Compound; Symmetry; System; Functional; Remark; Result
amorphous InGaZnO_x (In/Ga/Zn molar ratio 1/4/1); -; "O atom (bonded to 1 In and 2 Ga; to 1 In and 3 Ga without the defect; 2.86 Å from the defect) at an O vacancy holding one H (charge +1; as H on metal; the missing O was bonded to 1 In, 1 Ga and 1 Zn; nearest metals Ga at 1.9 Å, In at 2.2 Å, Zn at 2.2 Å, Ga at 3.4 Å and Ga at 3.6 Å)"; r2SCAN; "such values missed their lab check; a learned potential made the glass"; "electric quadrupole coupling constant C_Q of the O-17 nucleus 3.33 MHz; quadrupolar asymmetry 0.17"
HfO2; Pca21; F on O's site next to F on O's site, charge +1, spin 1/2, on the O site with 3 Hf at a mean 2.10 Å and the O site with 3 Hf at a mean 2.10 Å, about C1 symmetry, nucleus: F with 3 Hf at 2.17 to 2.34 Å, part of the defect, 2.17 Å from the atom with the most spin; PBEsol on HSE06 geometries; "this charge is never the stable one; the electron may be partly the host's own"; integrated spin magnetization in the atom's Voronoi volume 0.008 electrons